{"formula": "Zn2VWO6", "sg": "No. 14", "xc": "r2SCAN+U", "shear modulus μ [GPa]": 88.4, "elastic modulus [GPa]": 232, "Poisson's ratio ν": 0.31, "mass density [g cm⁻³]": 7.43, "bulk modulus (K) [GPa]": 204, "Ranganathan–Ostoja-Starzewski anisotropy index": 0.21}